| compound | system | method | remark | χ (bulk CBM, two-surface average) [eV] |
|---|---|---|---|---|
| unsupported (001) nanosheet comprising 6 cationic layers of antipolar Pbca-Hf0.5Zr0.5O2 | indexing cell 10.0 × 5.2 × 5.1 Å, alternate-plane Hf/Zr order, substitution per face: 2 × (2 F for one O) per 53 Å² | one-shot HSE06 on r2SCAN+rVV10 orbitals and geometries | not checked against measurements; the k-mesh can miss a band edge | 3.46 |
| unsupported 5-cation-layer HfO2 (-111) slab cleaved from the monoclinic P21/c phase | 4 O replaced by NH on each surface per 44 Å² cell | r2SCAN+rVV10 | not checked against measurements; sensitive to the arrangement of H; the k-mesh can miss a band edge | 0.34 |